Compound & Symmetry & Method & RPA formation energy per P atom [eV] \\
\hline
tetragonal NbP & I4$_1$md & derived from the RPA on formation and cohesion (on PBEsol's orbitals) & -2.18 \\
hexagonal NiRhP & P$\bar{6}$2m & derived from the RPA on formation and cohesion (on PBEsol's orbitals) & -1.65 \\